Simulation summary

Within ωB97X, chalcopyrite copper aluminum diselenide (biaxial ε∥ = +1%, (100) plane) is found to have a calculated VBM–CBM gap of 6.74 eV. Experiment gives unstrained CuAlSe2 (chalcopyrite, I-42d) a band gap of 2.67 eV.
hexagonal La2TeSeH2 [#187] was studied in DSH, where its calculated VBM–CBM gap equals 2.68 eV.
tetragonal XeBr2 (xenon dibromide) [#139] was studied in DFT (LDA), where its calculated VBM–CBM gap equals 1.42 eV.
Within M06, LiBiOSe [P4/nmm] (-2.25% biaxial strain in the (001) plane, other dimensions held) is found to have a calculated VBM–CBM gap of 3.18 eV.
Within DFT-PBEsol, orthorhombic Sr2FeO3 [#71] is found to have a calculated VBM–CBM gap of 0.00 eV.
Within DFT-PBEsol, Ag2Al3 [I4/mmm] is found to have a calculated VBM–CBM gap of 0.00 eV.
Within DFT-HSE06, Mn2CSb [P63/mmc] is found to have a calculated VBM–CBM gap of 0.00 eV.
Within TPSSh, TiIrBi [F-43m] is found to have a calculated VBM–CBM gap of 1.32 eV.